Sc$_4$TlAl (P-6m2, no. 187) by r²SCAN → bulk modulus 73 GPa
Fe$_3$GaSi$_2$ (P6/mmm, no. 191) by GGA-PBEsol → bulk modulus 179 GPa
Ba$_3$Ta$_2$S$_7$ (I4/mmm, no. 139) by r2SCAN+rVV10 → bulk modulus 81 GPa
IrPS (P2$_1$3, no. 198) by r2SCAN+rVV10 → bulk modulus 210 GPa